Calculated properties

compound & system & method & remark & I_IR per cell (E ⊥ surface) [km/mol] \\
\hline
hydroxylated (101) face of α-cristobalite SiO2 with 4.9 OH nm⁻² present as single silanols & band of the torsion of OH bonded to Si (mixed with the symmetric N-C stretch of CH3 bonded to N; the 2nd highest in wavenumber of 3 such; one mode per cell) at the reacting site after the step O-H* + SiMe2(NMe2)2 → O-SiMe(NMe2)2* + CH4, cell covering 1.6 square nanometres & DFT (PBEsol) & not checked against measurements; the product may have lower forms & 43 \\
otherwise H-covered Si(110) & band of the scissor of SiH2 bonded to Cl and Si (one mode per cell) at the reacting site after the step SiH2Cl2(g) → SiH2Cl* + Cl* (at two bonded surface atoms (bare Si and bare Si)), 1.3 nm² cell & rev-vdW-DF2 & not checked against measurements; the product may have lower forms & 1.5 \\
β-Si3N4(0001) with 6.0 NH2 and 6.0 NH per nm² & band of the symmetric N-H stretch of hydrogen-bonded NH2 bonded to two Si (one mode per cell) at the reacting site after the step N-MoCl4* + NH3 → N-MoCl3(NH2)* + HCl (earlier: MoCl5 binds at N-H and loses Cl as HCl; one surface proton had also moved), 1.5 nm² cell & r2SCAN+rVV10 & not checked against measurements; the product may have lower forms & 200 \\